Computed values

GaLa12Ni5 [Immm]
functional: DFT (r2SCAN)
mean Bader charge (La): 0.77 e
mean Bader charge (Ni): -1.48 e
mean Bader charge (Ga): -1.82 e

Ca5SbSi2 [I4/mcm]
functional: DFT (r2SCAN)
mean Bader charge (Ca): 1.31 e
mean Bader charge (Si): -1.98 e
mean Bader charge (Sb): -2.28 e

RhSc4Zn [F-43m]
functional: DFT (r2SCAN)
mean Bader charge (Sc): 1.18 e
mean Bader charge (Rh): -2.69 e
mean Bader charge (Zn): -1.69 e

CoSc6Te2 [P-62m]
functional: DFT (r2SCAN)
mean Bader charge (Sc): 1.18 e
mean Bader charge (Co): -3.34 e
mean Bader charge (Te): -1.88 e

Ga2MgPt9 [P4/mmm]
functional: DFT (r2SCAN)
mean Bader charge (Mg): 1.66 e
mean Bader charge (Pt): -0.40 e
mean Bader charge (Ga): 0.99 e

Ag2Au3Sn2 [C2/m]
functional: DFT (r2SCAN)
mean Bader charge (Ag): 0.10 e
mean Bader charge (Au): -0.46 e
mean Bader charge (Sn): 0.59 e

In14Ru5Y16 [P2/m]
functional: DFT (r2SCAN)
mean Bader charge (Y): 1.49 e
mean Bader charge (Ru): -1.88 e
mean Bader charge (In): -1.03 e

Pd6Ti5Zr [Cmmm]
functional: DFT (r2SCAN)
mean Bader charge (Zr): 1.46 e
mean Bader charge (Ti): 1.23 e
mean Bader charge (Pd): -1.27 e

Ga4MgY2Zn3 [P-4m2]
functional: DFT (r2SCAN)
mean Bader charge (Y): 1.65 e
mean Bader charge (Mg): 1.53 e
mean Bader charge (Zn): -0.48 e
mean Bader charge (Ga): -0.84 e

SiTi3 [Cmcm]
functional: DFT (r2SCAN)
mean Bader charge (Ti): 0.67 e
mean Bader charge (Si): -2.01 e

BRh2RuY [P4/mmm]
functional: DFT (r2SCAN)
mean Bader charge (Y): 1.73 e
mean Bader charge (Ru): -0.42 e
mean Bader charge (Rh): -0.57 e
mean Bader charge (B): -0.16 e

InLa6Pt2 [C2/m]
functional: DFT (r2SCAN)
mean Bader charge (La): 0.93 e
mean Bader charge (Pt): -1.84 e
mean Bader charge (In): -1.89 e

BaSrPd4Sn2 [P-6m2]
functional: DFT (r2SCAN)
mean Bader charge (Ba): 1.30 e
mean Bader charge (Sr): 1.43 e
mean Bader charge (Pd): -0.74 e
mean Bader charge (Sn): 0.11 e

CoIn2Pt2Sc5 [P4/mbm]
functional: DFT (r2SCAN)
mean Bader charge (Sc): 1.46 e
mean Bader charge (Co): -2.21 e
mean Bader charge (Pt): -1.93 e
mean Bader charge (In): -0.63 e

TiV4Zr [I-4m2]
functional: DFT (r2SCAN)
mean Bader charge (Zr): 1.04 e
mean Bader charge (Ti): 1.06 e
mean Bader charge (V): -0.52 e

BiCuP2Se6 [P-31c]
functional: r²SCAN+rVV10
mean Bader charge (Bi): 1.15 e
mean Bader charge (Cu): 0.47 e
mean Bader charge (P): 0.40 e
mean Bader charge (Se): -0.40 e

TlCuNpTe3 [Cmcm]
functional: r²SCAN+rVV10
mean Bader charge (Tl): 0.53 e
mean Bader charge (Cu): 0.15 e
mean Bader charge (Np): 1.66 e
mean Bader charge (Te): -0.78 e

Sc2MgRh4Ga [P4/mmm]
functional: DFT (r2SCAN)
mean Bader charge (Sc): 1.58 e
mean Bader charge (Mg): 1.57 e
mean Bader charge (Rh): -1.27 e
mean Bader charge (Ga): 0.35 e

CoCu2Se4 [C2/m]
functional: DFT (r2SCAN)
mean Bader charge (Cu): 0.53 e
mean Bader charge (Co): 0.55 e
mean Bader charge (Se): -0.40 e

BaV2O4(SeO3)2·H2O [P2_1/c]
functional: DFT (r2SCAN)
mean Bader charge (Ba): 1.72 e
mean Bader charge (V): 2.32 e
mean Bader charge (H): 0.62 e
mean Bader charge (Se): 2.09 e
mean Bader charge (O): -1.07 e

Br7Ta3Te [Cm]
functional: r²SCAN+rVV10
mean Bader charge (Ta): 1.46 e
mean Bader charge (Te): -0.46 e
mean Bader charge (Br): -0.56 e

CuFeLaMgO6 [Pc]
functional: r²SCAN+U
mean Bader charge (La): 2.17 e
mean Bader charge (Cu): 1.25 e
mean Bader charge (Mg): 1.77 e
mean Bader charge (Fe): 1.93 e
mean Bader charge (O): -1.19 e

Pd9SbZr2 [P4/mmm]
functional: DFT (r2SCAN)
mean Bader charge (Zr): 1.82 e
mean Bader charge (Pd): -0.46 e
mean Bader charge (Sb): 0.50 e

perovskite GdInO3
functional: DFT (r2SCAN)
mean Bader charge (Gd): 2.16 e
mean Bader charge (In): 1.94 e
mean Bader charge (O): -1.37 e

BaSnF4 [P4/nmm]
functional: r²SCAN+rVV10
mean Bader charge (Ba): 1.73 e
mean Bader charge (Sn): 1.56 e
mean Bader charge (F): -0.82 e

KLiZrCl6 [P-31c]
functional: r²SCAN+rVV10
mean Bader charge (K): 0.88 e
mean Bader charge (Li): 0.91 e
mean Bader charge (Zr): 2.47 e
mean Bader charge (Cl): -0.71 e

Ba3O9PbTa2 [P-3m1]
functional: DFT (r2SCAN)
mean Bader charge (Ba): 1.61 e
mean Bader charge (Pb): 1.40 e
mean Bader charge (Ta): 2.94 e
mean Bader charge (O): -1.35 e

La4SbTe3 [I4/mmm]
functional: r²SCAN+rVV10
mean Bader charge (La): 1.52 e
mean Bader charge (Sb): -1.74 e
mean Bader charge (Te): -1.45 e

AlCuSc3 [Cmcm]
functional: DFT (r2SCAN)
mean Bader charge (Sc): 1.16 e
mean Bader charge (Cu): -1.47 e
mean Bader charge (Al): -1.71 e

CuPd6Pt5 [Cmmm]
functional: DFT (r2SCAN)
mean Bader charge (Pd): 0.09 e
mean Bader charge (Pt): -0.18 e
mean Bader charge (Cu): 0.38 e

IrPd5Sc6 [Cmmm]
functional: DFT (r2SCAN)
mean Bader charge (Sc): 1.61 e
mean Bader charge (Ir): -2.12 e
mean Bader charge (Pd): -1.50 e

FeLi2O4Sn [C2/c]
functional: r²SCAN+U
mean Bader charge (Li): 0.91 e
mean Bader charge (Fe): 1.41 e
mean Bader charge (Sn): 2.47 e
mean Bader charge (O): -1.43 e